DFT results

- Ca2HfSiO6 in P21/c: a learned potential, on a structure that the potential relaxed and DFT didn't V_MLIP (MLIP-relaxed geometry, not DFT-relaxed) 10.83 Å³ per atom, ΔE_f with both energy and relaxation from an ML potential instead of DFT -3.489 eV atom⁻¹, machine-learned force field energy above the hull of competing phases (MLFF-optimised geometry, not optimised by DFT) 103 meV/atom